Simulation summary

| Formula | Symmetry | Case | Theory | Remark | Density of states within about 0.2 eV of the Fermi level [states/eV per atom] |
|---|---|---|---|---|---|
| Mg$_2$RhAu intermetallic | #123 | (110) surface plane, thickness t = 13.7 Å | r2SCAN | - | 0.329 |
| niobium sulfide Nb$_5$S$_2$ | #139 | - | r2SCAN | - | 0.638 |
| Ni$_3$Ga$_2$Al intermetallic | #123 | (110) surface plane, thickness t = 4.0 Å | PBEsol | doubtful | 0.653 |
| (100) Pd$_8$SbTe$_2$ surface | #12 | thickness t = 14.2 Å | r2SCAN | - | 0.410 |
| lanthanum palladium copper germanide La$_2$PdCuGe$_2$ | #187 | - | TASK | - | 0.367 |
| (11-20) STeY$_2$ surface | #194 | thickness t = 10.0 Å | r²SCAN+SOC | - | 0.600 |
| Pd3Cu | Pm-3m | (311) surface, 11.5 Å film | HSE06 | doubtful | 0.673 |
| Y$_2$IrNi intermetallic | #11 | (010) surface plane, thickness t = 4.1 Å | r2SCAN | doubtful | 0.795 |